Within HSE06 hybrid DFT, Pb2SnSiP4 [I-4, No. 82] is found to have a calculated direct band gap of 0.788 eV and a directional harmonic mean hole mass ⟨1/m_h*⟩⁻¹ of 0.435 m0.

Within HSE06 hybrid DFT, RbAuSe [Cmcm, No. 63] (-2% (001) biaxial strain) is found to have a calculated direct band gap of 3.013 eV.

C5FeSe5 [C2/c, No. 15] (ε_biax = +2% in the (100) plane, all other strains zero) was studied in DD-RSH-CAM, where its calculated direct band gap equals 2.988 eV.

Within HSE06 hybrid DFT, ZrTiGe2O8 [I-4, No. 82] (ε_biax = +2.4% in the (001) plane, all other strains zero) is found to have a calculated direct band gap of 4.127 eV, a directional harmonic mean hole mass ⟨1/m_h*⟩⁻¹ of 0.942 m0, a strain energy of 21.56 meV/atom and a ⟨σ_∥⟩ (tension positive) of 13.82 GPa.

Within DD-RSH-CAM, C22H12Te4 [P-1] is found to have a calculated direct band gap of 2.141 eV.

W2CrSe4Te2 [P3m1, No. 156] (at 6 GPa) was studied in HSE06 hybrid DFT, where its calculated direct band gap equals 1.346 eV.

Within DSH, AlInTeS5 [P1, No. 1] is found to have a calculated direct band gap of 2.922 eV.

Within PBEsol0, C8H10N14O4 [P-1, No. 2] (ε_biax = +2% in the (001) plane, all other strains zero) is found to have a calculated direct band gap of 4.178 eV.

Within LC-ωPBE, MgCd6ZnS8 [P-42m, No. 111] is found to have a calculated direct band gap of 7.475 eV.

Ga2SeS [P2/m, No. 10] was studied in HSE06 hybrid DFT, where its calculated direct band gap equals 2.569 eV and its directional harmonic mean hole mass ⟨1/m_h*⟩⁻¹ equals 0.577 m0.

Within HSE06 hybrid DFT, In2Al4As5Sb [P3m1, No. 156] (at 8 GPa) is found to have a calculated direct band gap of 1.638 eV.

chalcopyrite LiGaTe2 [I-42d] was studied in DFT (PBEsol), where its calculated direct band gap equals 1.728 eV. In the lab, LiGaTe2 (I-42d) shows a band gap of 2.31 eV (chalcopyrite).

Within HSE06 hybrid DFT, Cd3CaO4 [Cmmm] is found to have a calculated direct band gap of 1.557 eV.

CsAlSe3 [Cc, No. 9] was studied in N12-SX, where its calculated direct band gap equals 2.970 eV.

Cu2ZnSnS2Se2 [Fmm2, No. 42] was studied in CAM-B3LYP, where its calculated direct band gap equals 3.527 eV.

Within M06-SX, SrCaLa4O8 [Amm2, No. 38] is found to have a calculated direct band gap of 4.447 eV.

Within DFT-LDA, CH7P7Se4 [Pc, No. 7] is found to have a calculated direct band gap of 1.036 eV.

Cu3AgZn2Si2Te8 [C2, No. 5] was studied in GLLB-SC, where its calculated direct band gap equals 0.749 eV.

Within B3PW91, InGaAl4As4P2 [Cm, No. 8] is found to have a calculated direct band gap of 2.404 eV and a median photon energy of the optical transitions of 5.609 eV.

Within B1WC, Sn2N2BrI [Pmm2, No. 25] is found to have a calculated direct band gap of 1.714 eV.

Within r2SCANh, Sr6AsP2At3 [C2/m, No. 12] (under uniaxial strain of +2% in the [100] direction) is found to have a calculated direct band gap of 2.469 eV.

Ti5Pt4NiGe5 [R3m, No. 160] (at 6 GPa) was studied in DFT (PBEsol), where its calculated direct band gap equals 1.232 eV.

Within rVV10, C14H10N2 [P2_1/c, No. 14] (at 0.5 GPa) is found to have a calculated direct band gap of 2.484 eV.

Within HLE16, Cu4Zn2SiGeSe4Te4 [Amm2, No. 38] is found to have a calculated direct band gap of 0.200 eV.